Computed values

With rev-vdW-DF2, we obtain for the band of the bend of OH bonded to Si (one mode per cell) at the reacting site before the step Hf-O-H* + InMe3 → Hf-O-InMe2* + CH4 (earlier: HfCl4 binds at O-H and loses Cl as HCl, then H2O replaces the grafted group's Cl with OH, releasing HCl (three times)) on α-cristobalite SiO2(101) surface with 4.9 single silanol groups per nm² (computational cell 1.6 nm² in area) (remark: such values missed their lab check in r2SCAN+rVV10) a harmonic wavenumber of 1073 cm-1.